Simulation summary

| compound | space group | theory | formation energy per atom [eV atom⁻¹] |
|---|---|---|---|
| Sr$_{2}$ZnPtO$_{6}$ | R$\bar{3}$ | DFT (r2SCAN) | -1.80 |